Simulation summary

compound & space group & system & functional & remark & defect formation energy [eV] \\
\hline
Nb6WAl & Pm-3 & neutral Nb-on-W antisite, 32-atom cell, from the pure elements & hybrid DFT (HSE06) & doubtful: it includes the strain energy of another functional's geometry & 0.10 \\
Hf$_{3}$Zr$_{2}$S$_{6}$Se$_{4}$ & P3m1 & neutral S vacancy (site 2 of 6), 45-atom cell, from the pure elements & r2SCAN+D3(BJ)-ATM & doubtful: it includes the strain energy of another functional's geometry & 4.04 \\
Fe2Si3 & P-3m1 & neutral Si-on-Fe antisite, 30-atom cell, Si-rich & hybrid DFT (HSE06) & doubtful: it includes the strain energy of another functional's geometry & -0.27 \\
Fe$_{2}$CoPt & I-4m2 & neutral Fe-on-Pt antisite, 36-atom cell, from the pure elements & PET-OMat-S (machine-learned potential) & - & 0.79 \\
Sn$_{4}$As$_{3}$S & Cmmm & neutral S-on-Sn antisite (next to 5 As and 1 S), 32-atom cell, from the pure elements & DFT (r2SCAN) & - & 0.63 \\
CaPd$_{2}$Ag$_{4}$ & I4/mmm & neutral Ag vacancy, 28-atom cell, from the pure elements & DFT-PBEsol & - & 0.75 \\
ordered Sn$_{0.4}$Si$_{0.6}$ & I-4m2 & neutral Sn-on-Si antisite (site 2 of 3), 30-atom cell, Si-rich & hybrid DFT (HSE06) & doubtful: it includes the strain energy of another functional's geometry & -0.40 \\
Ba$_{6}$RhSb$_{2}$ & P31m & neutral Sb vacancy, 27-atom cell, from the pure elements & SevenNet-0 (machine-learned potential) & - & 2.56 \\
Y8Ge3PS4 & R-3m & neutral P interstitial, 32-atom cell, from the pure elements & optPBE-vdW & doubtful: it includes the strain energy of another functional's geometry & 1.24 \\
InGa$_{2}$P$_{2}$Sb & Cm & neutral P vacancy (next to 3 Ga and 1 In), 36-atom cell, from the pure elements & hybrid DFT (HSE06) & doubtful: it includes the strain energy of another functional's geometry & 3.24 \\
GaSF & - & neutral Ga vacancy in a sheet, 48-atom cell, from the pure elements & r2SCAN+D3(BJ) & - & 6.46 \\
La$_{2}$Ni$_{4}$GeSi$_{3}$ & P-4m2 & neutral Si vacancy (4-fold site), 30-atom cell, from the pure elements & DFT-PBEsol & - & 2.25 \\
CrCu$_{7}$ & Fm-3m & neutral Cu-on-Cr antisite, 32-atom cell, Cu-rich & r2SCAN+rVV10 & - & 0.00 \\
V$_{15}$Ru & Pm-3m & neutral vanadium vacancy (site 4 of 4), 32-atom cell, Ru-rich & DFT-PBEsol & - & 2.73 \\
Mn$_{6}$BGe$_{2}$ & P31m & neutral Ge vacancy, 27-atom cell, from the pure elements & r2SCAN+rVV10 & - & 2.53 \\
KSb$_{2}$Se$_{4}$ & P-1 & neutral Se-on-Sb antisite (3-fold site), 28-atom cell, from the pure elements & hybrid DFT (HSE06) & doubtful: it includes the strain energy of another functional's geometry & 1.97 \\